First-principles data

According to DFT-PBE, the (100) facet of Ga₆P₅As (C2, monoclinic) (thickness t = 5.9 Å) has an ionisation energy of 5.27 eV.

At the AM05 level, the (11-20) surface of CdZnS2 (P3m1) (4.0 Å film) shows a calculated energy gap of 2.99 eV.

At the PBE0@PBE level, the (11-20) facet of Rb₄PtPdC₄ (P-3m1, trigonal) (thickness t = 8.0 Å) shows a calculated direct band gap of 2.363 eV.

According to HSE06@PBE, the (11-20) facet of wurtzite zinc(II) selenide (P6₃mc, hexagonal) (thickness t = 4.0 Å) has an ionisation energy of 6.71 eV. Experimentally, ZnSe (phase not stated) has an ionisation energy of 6.82 eV (photothreshold).